First-principles data

| crystal | space group | theory | computed electronic band gap [eV] |
|---|---|---|---|
| Pd2SiO4 | Fd-3m | DFT (PBEsol) | 0.00 |